Calculated properties

With ωB97X-D3(BJ), we obtain for the reactant complex of the gas-phase ligand exchange Cu(P(CH3)3)(acac) + AlCl3 → Cu(P(CH3)3)Cl + Al(acac)Cl2 (singlet; acac: acetylacetonate) a distance between the Al and O atoms that become bonded in the reaction of 1.78 Å and a Mayer bond order of the new Al–O bond made by the reaction of 0.75. Calculations on S-substituted Ti(0001) (one host atom replaced in the top layer) with BEEF-vdW on rescaled rev-vdW-DF2 geometries (remark: the same calculation in rev-vdW-DF2 missed its lab check on pure metals; magnetic, but relaxed without spin) yield a formation energy of substitutional S on the Ti site relative to H₂S(g) − H₂(g) and Ti(s) of -2.67 eV and an impurity segregation energy, E(this site) − E(same site type 4.5 Å deep) of -1.61 eV. Calculations on As on C's site next to interstitial C in C (Fd-3m) (charge +2, spin 1/2, about Cs symmetry, nucleus: C with 3 C at 1.40 to 1.49 Å and 1 As at 1.82 Å, 2.15 Å from the atom with the most spin) with r2SCAN on HSE06 geometries yield a Voronoi spin population of the atom of 0.089 electrons. With DD-r2SCAN, we obtain for antisite arsenic on the gallium sublattice paired with an interstitial hydrogen atom in zinc-blende gallium arsenide (net spin 0 μB at charge +1 and 1 μB at charge 0, in a metastable form at charge +1) (remark: one charge is never the lowest (negative U); from an extrapolated curve; such barriers missed their lab check, and real ones can be far lower) a classical electron trapping barrier from configuration-coordinate potential energy curves, defect charge +1 before capture of 0.73 eV. With LAK on r2SCAN geometries, we obtain for an O atom (bonded to 2 In and 1 Ga; 2.50 Å from the defect) at interstitial H (charge -1; as H on metal; nearest metals In at 1.8 Å, In at 2.3 Å, Ga at 2.4 Å, Ga at 2.6 Å and Ga at 2.9 Å) in indium gallium oxide (amorphous, 3 In per 1 Ga) (remark: such values missed their lab check; a learned potential made the glass; it may ionize in a larger cell; usually not the lowest form at this charge) a ¹⁷O QCC (C_Q) of 3.99 MHz. Calculations on CCHCHCC(ads) → CHCC(ads) + CHC(ads) on Cu(111) with optB88-vdW//rev-vdW-DF2 (remark: the same calculation in rev-vdW-DF2 missed its lab check) yield a barrier height from the adsorbed reactant to the transition state of 2.05 eV. With HSE06 ΔSCF on r2SCAN+rVV10 geometries, we obtain for a C atom (in C4H12NSi; bonded to 3 H and C; one of 2 alike) of the adsorbed product of the step O-H* + SiH2(NEt2)2 → O-SiH2(NEt2)* + HNEt2 on hydroxylated (1̄11) surface of monoclinic HfO₂ (2.3 terminal OH/nm², 2.3 bridging OH/nm², 2.3 H₂O/nm²) (coverage 0.76 per nm²) (remark: its lab check passed, but had no case like this; the product may have lower forms) a C 1s core ionization energy (relative to the vacuum level of the surface with no adsorbate, calibrated using one experimental peak) of 289.80 eV. With HSE06 ΔSCF on r2SCAN+rVV10 geometries, we obtain for a C atom (bonded to 3 H and N; one of 2 alike) of intact adsorbed SiMe3(NMe2) on a-Ta₂O₅ (4.7 OH/nm²) (coverage 0.79 per nm²) (remark: its lab check passed, but had no case like this; one small patch, and a learned potential made the glass; the surface is metastable, as it has a lower form; at best metastable, as a reacted form is lower) a C 1s core ionization energy (relative to the vacuum level of the surface with no adsorbate, calibrated using one experimental peak) of 289.84 eV. Calculations on the reaction In(NH2)* + F* + NH3(g) → In(NH2)2* + HF(g) at a top In atom (originally bonded to 3 O and 3 F) on In₂O₃(111) (bixbyite, Ia-3, fluorinated surface, 3.4 F/nm²) (1.78 nm² cell) with ωB97M-V//r2SCAN+rVV10 (remark: not checked against measurements) yield a ligand uptake energy (negative = exothermic) of 0.78 eV. With r2SCAN with semicore states, we obtain for the 36 Zn atoms in indium zinc oxide (amorphous, 1 In per 1 Zn) (defect-free, quenched sample 6) (remark: such values missed their lab check; a learned potential made the glass) a ⁶⁷Zn C_Q magnitude averaged over all sites of 23.0 MHz, a magnitude of the ⁶⁷Zn quadrupole coupling constant C_Q averaged over the 30 atoms with 4 O nearest neighbors of 24.0 MHz and a magnitude of the ⁶⁷Zn quadrupole coupling constant C_Q averaged over the 5 atoms with 5 O nearest neighbors of 20.0 MHz. Calculations on diffusion of W along the Rh(111)–α-Al₂O₃(0001) coincidence boundary, Al₂O₃ being Al-terminated (matched at 3:1 surface cells, rotated by 30°, Al2O3 strained by -2.2% and -2.2%) with GGA-PBEsol (remark: the same calculation in r2SCAN missed its lab check; an idealized interface; the cell's two interfaces act on each other across the thin layer) yield a diffusion activation energy along [1̄01], including any defect formation of 3.32 eV, a diffusion activation energy along [12̄1], including any defect formation of 3.32 eV, an activation energy in the easiest direction minus the bulk value of -1.11 eV and an E_a,gb(min) − E_a,bulk + ΔE_seg of -1.44 eV. With GGA-PBEsol, we obtain for a 3-atom Ir cluster on bare C54 TiSi₂, (001) face (lowest form found, including any reaction with the surface) (remark: the same calculation in r2SCAN+rVV10 missed its lab check; may include a change of the surface itself; it reacts with the surface, and a lower structure may well be missing; the thin slab distorts; the surface is metastable, as it has a lower form) an energy per atom to break the cluster up completely into isolated adatoms on the surface of -0.26 eV and an energy per metal atom referenced to the bulk phase of the metal of -1.25 eV. Calculations on gaseous SeF4 (name: selenium tetrafluoride) with binary-encounter-Bethe (BEB) theory on Hartree-Fock orbitals with an ωB97M-V threshold (remark: this method missed its lab check) yield a maximum total ionisation cross section by electron impact of 6.51 Å². Calculations on BH adsorbed on Rh(100) with rev-vdW-DF2 (remark: some starts fell apart, so it may be short-lived) yield a shortest interfacial B–Rh bond, adsorbate B to surface Rh of 2.04 Å, a shortest interfacial H–Rh bond, adsorbate H to surface Rh of 1.73 Å and an internal B-H bond length of the adsorbate of 1.41 Å. With DD-RSH-CAM, we obtain for a platinum substitutional on bismuth in rhombohedral bismuth telluride (No. 166) a distance between Pt and its nearest neighbor Te in the +1 charge state of 2.70 Å, a Pt displacement from the ideal lattice site, charge state +1 of 0.34 Å, a distance between Pt and its nearest neighbor Te in the -1 charge state of 2.66 Å and a Pt displacement from the ideal lattice site, charge state -1 of 0.26 Å. With GGA-PBEsol, we obtain for the band of the rock of CH2 bonded to two C (mixed with the rock of CH3 bonded to C; one mode per cell) at the reacting site after the step O-H* + Ru(EtCp)2 → O-Ru(EtCp)* + EtCpH on hydroxyl-terminated α-Al₂O₃(0001) (15.3 μ-OH/nm²) (1.4 nm² cell) (remark: not checked against measurements; the product may have lower forms) an integrated IR absorption intensity per cell, polarised along the surface normal of 0.1 km/mol. Calculations on an ordered monolayer of the carboxylic acid C12H22O2 (R-COOH → RCOO* + ½ H2, R = undec-10-enyl) on bare Mo(110) (4.09 molecules per nm², 2 per cell) with BEEF-vdW on rev-vdW-DF2 geometries (remark: this kind of calculation missed its lab check; such changes were mostly too negative; a carboxylate has bent over, and binds through its carbon too) yield a work function difference (coated minus uncoated) of -0.36 eV. With BEEF-vdW on rev-vdW-DF2 geometries, we obtain for an ordered monolayer of the carboxylic acid C13H23F3O2 (R-COOH → RCOO* + H*, R = 12,12,12-trifluorododecyl, H* on a surface anion) on clean (101) facet of anatase-phase TiO₂ (remark: this kind of calculation missed its lab check; at one density or more, protons moved, so the layer isn't quite the equation's product) a surface coverage that minimizes the energy per molecule (out of 2.58, 3.45 and 3.88) of 3.45 molecules/nm². With r²SCAN, we obtain for cubic SiC (3C, F-43m) with 6.25% of the silicon atoms replaced by thallium (3.0×10²¹ cm⁻³) (periodic array of neutral dopants, at the undoped r2SCAN lattice, site symmetry -43m) (remark: not checked against measurements) a mean Tl nearest-neighbour bond length of 2.159 Å, a displacement of the Tl atom from its ideal lattice site of 0.00 Å and a mean bond distance between the atom to be replaced and its first neighbours in the perfect host crystal of 1.887 Å. With harmonic transition-state theory on r2SCAN+rVV10//rev-vdW-DF2, we obtain for splitting of chemisorbed CH₃F into adsorbed CH₃ and a fluorine adatom on Al-terminated Ni₂Al₃(101̄1) (remark: the same calculation in rev-vdW-DF2 missed its lab check on barriers; a structure isn't fully relaxed) a log10 of the rate constant of the forward reaction in s⁻¹ at 200 °C of 10.5, a log10 of the rate constant of the forward reaction in s⁻¹ at 300 °C of 11.0, a log10 of the rate constant of the forward reaction in s⁻¹ at 400 °C of 11.4, a base-10 logarithm of the per-site reverse rate constant in s⁻¹ at 300 °C and unit coverages of -16.9 and a base-10 logarithm of the reactive sticking coefficient at 300 °C of -0.3. With PBEsol ΔSCF on r2SCAN geometries, we obtain for a Zr atom (bonded to 6 O at 2.02 to 2.27 Å and 1 Cl at 2.57 Å; bonded to the added Cl; 3.5 Å into the monoclinic ZrO2(010) from the electrode's outer plane) at interstitial Cl (2.3 Å into the monoclinic ZrO2(010) from the electrode's outer plane) in a stack of metal-insulator-metal stack of monoclinic (010) ZrO₂ with (001) TiN electrodes and an additional oxygen dose of 5.5 × 10¹⁴ atoms/cm² (remark: atoms' shifts narrowly missed their lab check; one small model of the interface; without the defect, a final state screened by an electron from the metal, up to 1 eV under the poorly screened one; a final state screened by an electron from the metal, up to 1 eV under the poorly screened one) a Zr 3d BE shift vs. the same atom without the defect of 0.02 eV, a Zr 3d binding-energy shift excluding final-state screening, vs. the same atom with no defect of 0.11 eV and a final-state relaxation contribution to the Zr 3d BE shift vs. the same atom with no defect of -0.09 eV. With r²SCAN, we obtain for tin diffusion by exchange with a vacancy in ScAl (No. 221) (on Al's site, paired with a vacancy of Al) (remark: not checked against measurements; the whole cell distorts, so it may depend on the cell's size; an upper bound; activation energies built on it missed their lab check) a migration barrier in all three dimensions of 2.72 eV and a peak energy of the highest impurity–vacancy exchange step, measured from the most strongly bound impurity–vacancy pair of 2.50 eV. Calculations on a 3-atom Zn cluster on bare GaN(10-10) (unreacted with the surface) with rev-vdW-DF2 (remark: the same calculation in r2SCAN+rVV10 missed its lab check; the flat form isn't level) yield an E(heaped or upright) − E(flat-lying) of 0.45 eV. Calculations on one impact of a neutral 25 eV Ar atom on clean Ge(100)-p(2×2) with buckled dimers (incident along the normal, on a line that passes 1.00 Å from Ge 1.6 Å below the top and 1.57 Å from Ge 3.0 Å below the top, slab at 0 K, depths below the host's highest atom, negative above it) with r2SCAN molecular dynamics (remark: one trajectory, not a mean) yield a projectile depth after 1.2 fs of -2.62 Å, a projectile depth after 7.1 fs of -1.97 Å, a projectile depth after 13 fs of -1.32 Å, a projectile depth after 19 fs of -0.67 Å, a projectile depth after 25.4 fs of -0.03 Å and a projectile depth after 32.9 fs of 0.58 Å.